- a-SiO<sub>2</sub> surface covered with fluorine at 4.1 atoms/nm², reaction MoOCl4 → MoOCl3* + Cl*, 1.45 nm² cell: r2SCAN+rVV10 (remark: one patch of a glass that a learned potential made; the slab has a lower form) Cl–Si bond length of the newly formed bond in the product 2.04 Å